First-principles data

formula & space group & system & theory & theoretical band gap [eV] \\
\hline
Ta₃Mo₄Cr(110) slab & P4/mmm & 11.1 Å film & HSEsol & 0.00 \\
Rb₂KRhF₆(110) slab & Fm3̄m & 9.4 Å film & HSE06 & 4.26 \\
ordered Cd₀.₅Zn₀.₅S & Cm & - & r2SCAN & 1.90 \\
CuIn4 & P4/nbm & - & PBEsol & 0.00 \\
Ni₂Pd₂Au₃In₂ & Cm & - & HSEsol & 0.00 \\
VPd & Pnma & (100) surface, 9.2 Å film & r2SCAN & 0.00 \\
Cd3Zn2SeTe4 & Cm & - & HSE06 & 1.43 \\
Ta₂TiNb₁₂ & I4/m & - & r2SCAN+SOC & 0.00 \\
HfMoSi & P-62m & (10-10) surface, 12.1 Å film & TASK & 0.00 \\
Rb3K2LiBi2 & R-3m & - & DD-r2SCANH & 1.08 \\
IrSbS & Pca21 & (010) surface, 6.0 Å film & r2SCAN+rVV10 & 0.32 \\
MgTi₂Pt₂ & P4/mbm & - & HSE12s & 0.00 \\
ordered Ru₂PdNiSi₂.₅Ge₁.₅ & Cm & - & GAM & 0.00 \\
BiGaO₃ & Pnma & - & SCAN+rVV10 & 3.24 \\
Cu2ZnGeTeSe3 & P1 & - & HSE03 & 0.79 \\
RbNbCl₆(112̄0) slab & R3̄ & 9.4 Å film & HSE06 & 3.57 \\
La₆Te₃SeS₂ & C2/m & - & vdW-DF & 0.00 \\
ordered Hf₂Al₀.₅Ga₀.₅N & P2/m & - & SCAN+rVV10 & 0.00 \\
MnAlSi & P4/nmm & - & optPBE-vdW & 0.00 \\
BaLaAu₄ & P6/mmm & - & HSE06 & 0.00 \\
Sr₂Ru₃O₈(110) slab & C2/m & 5.4 Å film & HISS & 2.80 \\
YAgCuIn(110) slab & F4̄3m & 7.1 Å film & HSE06 & 0.00 \\
NbS₂Br₂ & C2/m & two-dimensional crystal, 3 layers & HSE06+D3 & 2.53 \\
ordered In₀.₂₅Al₀.₂₅Ga₀.₅As₀.₅Sb₀.₅ & Cm & - & PBEsol+D3(BJ) & 0.15 \\